Calculated properties

Compound	Space group	Method	Result
YNiRhGe2	No. 119	DFT (r2SCAN)	main component V_zz of the EFG tensor at Rh -3.12 ×10²¹ V/m²; EFG asymmetry parameter η at the Rh site 0.00; main component V_zz of the EFG tensor at Ge 5.73 ×10²¹ V/m²; EFG asymmetry parameter η at the Ge site 0.61; magnitude of e²qQ/h at the Ge site 27.2 MHz; highest zero-field quadrupole resonance frequency of the Ge nuclei 4.39 MHz
AgHgSBr	No. 51	r²SCAN+rVV10	main component V_zz of the EFG tensor at Ag -11.4 ×10²¹ V/m²; EFG asymmetry parameter η at the Ag site 0.92; main component V_zz of the EFG tensor at S -8.11 ×10²¹ V/m²; EFG asymmetry parameter η at the S site 0.32; magnitude of e²qQ/h at the S site 13.6 MHz; highest zero-field quadrupole resonance frequency of the S nuclei 6.92 MHz
AgIn3	No. 166	DFT (r2SCAN)	main component V_zz of the EFG tensor at Ag -5.06 ×10²¹ V/m²; EFG asymmetry parameter η at the Ag site 0.00
SrMg8Pd4	No. 139	DFT (r2SCAN)	main component V_zz of the EFG tensor at Sr 2.68 ×10²¹ V/m²; EFG asymmetry parameter η at the Sr site 0.00; magnitude of e²qQ/h at the Sr site 19.8 MHz; highest zero-field quadrupole resonance frequency of the Sr nuclei 3.30 MHz; main component V_zz of the EFG tensor at Pd -9.88 ×10²¹ V/m²; EFG asymmetry parameter η at the Pd site 0.01
Nb3BP	No. 63	DFT (r2SCAN)	main component V_zz of the EFG tensor at B -0.32 ×10²¹ V/m²; EFG asymmetry parameter η at the B site 0.39; magnitude of e²qQ/h at the B site 0.315 MHz; highest zero-field quadrupole resonance frequency of the B nuclei 0.162 MHz; main component V_zz of the EFG tensor at P -2.37 ×10²¹ V/m²; EFG asymmetry parameter η at the P site 0.77
Ce3CuGeS7	P63	DFT (r2SCAN)	main component V_zz of the EFG tensor at Cu 7.76 ×10²¹ V/m²; EFG asymmetry parameter η at the Cu site 0.00; magnitude of e²qQ/h at the Cu site 41.3 MHz; highest zero-field quadrupole resonance frequency of the Cu nuclei 20.7 MHz; main component V_zz of the EFG tensor at Ge -1.93 ×10²¹ V/m²; EFG asymmetry parameter η at the Ge site 0.00
Y2BrCl2	No. 12	r²SCAN+rVV10	main component V_zz of the EFG tensor at Br -5.27 ×10²¹ V/m²; EFG asymmetry parameter η at the Br site 0.90; magnitude of e²qQ/h at the Br site 39.3 MHz; highest zero-field quadrupole resonance frequency of the Br nuclei 22.2 MHz
Mo8Cr	I4/mmm	DFT (r2SCAN)	main component V_zz of the EFG tensor at Cr 1.16 ×10²¹ V/m²; EFG asymmetry parameter η at the Cr site 0.00; magnitude of e²qQ/h at the Cr site 4.20 MHz; highest zero-field quadrupole resonance frequency of the Cr nuclei 2.10 MHz
V2Ni6Ru	No. 12	DFT (r2SCAN)	main component V_zz of the EFG tensor at V 0.29 ×10²¹ V/m²; EFG asymmetry parameter η at the V site 0.69; magnitude of e²qQ/h at the V site 0.366 MHz; highest zero-field quadrupole resonance frequency of the V nuclei 0.075 MHz; main component V_zz of the EFG tensor at Ru -10.4 ×10²¹ V/m²; EFG asymmetry parameter η at the Ru site 0.05
RbAcSn2Br8	No. 2	r²SCAN+rVV10	main component V_zz of the EFG tensor at Rb -3.48 ×10²¹ V/m²; EFG asymmetry parameter η at the Rb site 0.73; magnitude of e²qQ/h at the Rb site 11.2 MHz; highest zero-field quadrupole resonance frequency of the Rb nuclei 6.10 MHz; main component V_zz of the EFG tensor at Ac 8.18 ×10²¹ V/m²; EFG asymmetry parameter η at the Ac site 0.80
Ca2MgNi16	No. 160	DFT (r2SCAN)	main component V_zz of the EFG tensor at Mg 1.15 ×10²¹ V/m²; EFG asymmetry parameter η at the Mg site 0.00; magnitude of e²qQ/h at the Mg site 5.55 MHz; highest zero-field quadrupole resonance frequency of the Mg nuclei 1.67 MHz
Zr6AuIn	No. 123	DFT (r2SCAN)	main component V_zz of the EFG tensor at In -0.76 ×10²¹ V/m²; EFG asymmetry parameter η at the In site 0.00; magnitude of e²qQ/h at the In site 14.2 MHz; highest zero-field quadrupole resonance frequency of the In nuclei 2.36 MHz
GdYO2Se	No. 156	DFT (r2SCAN)	main component V_zz of the EFG tensor at Gd -0.65 ×10²¹ V/m²; EFG asymmetry parameter η at the Gd site 0.01; magnitude of e²qQ/h at the Gd site 20.1 MHz; highest zero-field quadrupole resonance frequency of the Gd nuclei 10.0 MHz; main component V_zz of the EFG tensor at Y -0.26 ×10²¹ V/m²; EFG asymmetry parameter η at the Y site 0.00
Sc2W3Si4	No. 14	DFT (r2SCAN)	main component V_zz of the EFG tensor at Sc -0.92 ×10²¹ V/m²; EFG asymmetry parameter η at the Sc site 0.65; magnitude of e²qQ/h at the Sc site 4.91 MHz; highest zero-field quadrupole resonance frequency of the Sc nuclei 1.00 MHz
Pd8BiSe2	No. 2	DFT (r2SCAN)	main component V_zz of the EFG tensor at Bi -39.5 ×10²¹ V/m²; EFG asymmetry parameter η at the Bi site 0.23; magnitude of e²qQ/h at the Bi site 403 MHz; highest zero-field quadrupole resonance frequency of the Bi nuclei 66.9 MHz; main component V_zz of the EFG tensor at Se -3.82 ×10²¹ V/m²; EFG asymmetry parameter η at the Se site 0.75
ZrTiMoRh	No. 99	DFT (r2SCAN)	main component V_zz of the EFG tensor at Rh -5.92 ×10²¹ V/m²; EFG asymmetry parameter η at the Rh site 0.00
AcO(NO3)	Pmmn	DFT (r2SCAN)	main component V_zz of the EFG tensor at Ac 25.3 ×10²¹ V/m²; EFG asymmetry parameter η at the Ac site 0.44; main component V_zz of the EFG tensor at N -0.57 ×10²¹ V/m²; EFG asymmetry parameter η at the N site 0.39; magnitude of e²qQ/h at the N site 0.283 MHz; highest zero-field quadrupole resonance frequency of the N nuclei 0.240 MHz
Cs2NaInP2	No. 72	r²SCAN+rVV10	main component V_zz of the EFG tensor at Cs -4.14 ×10²¹ V/m²; EFG asymmetry parameter η at the Cs site 0.11; magnitude of e²qQ/h at the Cs site 0.343 MHz; highest zero-field quadrupole resonance frequency of the Cs nuclei 0.073 MHz; main component V_zz of the EFG tensor at Na 1.07 ×10²¹ V/m²; EFG asymmetry parameter η at the Na site 0.23
Na2SrCaCl6	No. 146	r²SCAN+rVV10	main component V_zz of the EFG tensor at Sr 1.52 ×10²¹ V/m²; EFG asymmetry parameter η at the Sr site 0.00; magnitude of e²qQ/h at the Sr site 11.2 MHz; highest zero-field quadrupole resonance frequency of the Sr nuclei 1.87 MHz; main component V_zz of the EFG tensor at Ca 0.29 ×10²¹ V/m²; EFG asymmetry parameter η at the Ca site 0.00
YScMg6	No. 123	DFT (r2SCAN)	main component V_zz of the EFG tensor at Y 0.44 ×10²¹ V/m²; EFG asymmetry parameter η at the Y site 0.00; main component V_zz of the EFG tensor at Sc -0.72 ×10²¹ V/m²; EFG asymmetry parameter η at the Sc site 0.00; magnitude of e²qQ/h at the Sc site 3.83 MHz; highest zero-field quadrupole resonance frequency of the Sc nuclei 0.822 MHz
Y2MnRu3	No. 194	DFT (r2SCAN)	main component V_zz of the EFG tensor at Ru 2.62 ×10²¹ V/m²; EFG asymmetry parameter η at the Ru site 0.97; magnitude of e²qQ/h at the Ru site 29.1 MHz; highest zero-field quadrupole resonance frequency of the Ru nuclei 7.75 MHz
ScZr2P2	No. 127	DFT (r2SCAN)	main component V_zz of the EFG tensor at Sc -3.43 ×10²¹ V/m²; EFG asymmetry parameter η at the Sc site 0.00; magnitude of e²qQ/h at the Sc site 18.2 MHz; highest zero-field quadrupole resonance frequency of the Sc nuclei 3.91 MHz; main component V_zz of the EFG tensor at Zr -5.71 ×10²¹ V/m²; EFG asymmetry parameter η at the Zr site 0.02
Sr2MgIn2	No. 12	DFT (r2SCAN)	main component V_zz of the EFG tensor at Mg 0.64 ×10²¹ V/m²; EFG asymmetry parameter η at the Mg site 0.49; magnitude of e²qQ/h at the Mg site 3.07 MHz; highest zero-field quadrupole resonance frequency of the Mg nuclei 0.882 MHz
MnNi2ZnN	No. 123	DFT (r2SCAN)	main component V_zz of the EFG tensor at Mn -12.0 ×10²¹ V/m²; EFG asymmetry parameter η at the Mn site 0.00; magnitude of e²qQ/h at the Mn site 95.8 MHz; highest zero-field quadrupole resonance frequency of the Mn nuclei 28.7 MHz; main component V_zz of the EFG tensor at Ni 0.93 ×10²¹ V/m²; EFG asymmetry parameter η at the Ni site 0.24